First-principles data

compound & space group & case & theory & result \\
\hline
orthorhombic Ag$_3$Au$_5$Sn & Imm2, orthorhombic & - & DFT-LDA & density of states within about 0.4 eV of the Fermi level 0.289 states/eV per atom \\
hexagonal SrLaPt$_2$P$_2$ & P6$_3$/mmc, hexagonal & O$_\text{i}$ (q = 0) defect, 36-atom supercell & HSE06 hybrid DFT & density of states within about 0.4 eV of the Fermi level 0.214 states/eV per atom \\
monoclinic Ta$_2$TiO$_6$ & C2/m, monoclinic & N$_\text{O}$ defect (site 4 of 5), 4.17% N-doped & DFT (PBEsol) & density of states within about 0.4 eV of the Fermi level 0.464 states/eV per atom; spin polarisation near the Fermi level 5.22 %; net spin moment of the cell 1.307 μB; largest spin moment on one atom 0.556 μB \\
V5Ga3 & Fmmm & - & HISS & density of states within about 0.4 eV of the Fermi level 0.393 states/eV per atom \\
hexagonal La$_3$NiSn & P6$_3$/mmc, hexagonal & - & r²SCAN+SOC & density of states within about 0.4 eV of the Fermi level 1.011 states/eV per atom \\
Pt3Al & P4/mbm & Be substituting for Pt (site 3 of 3), 1 in 24 & MS-B86bl & density of states within about 0.4 eV of the Fermi level 0.483 states/eV per atom \\
orthorhombic W$_3$MoRu$_{12}$ & Pmm2, orthorhombic & V$_\text{Ru}$ (q = 0) defect (site 5 of 8), 32-atom supercell & DFT (PBEsol) & density of states within about 0.4 eV of the Fermi level 0.977 states/eV per atom \\
tetragonal Fe$_4$CoSb$_4$ & I4/m, tetragonal & - & DFT (PBEsol) & density of states within about 0.4 eV of the Fermi level 1.042 states/eV per atom; spin polarisation near the Fermi level -31.79 %; largest spin moment on one atom 1.851 μB \\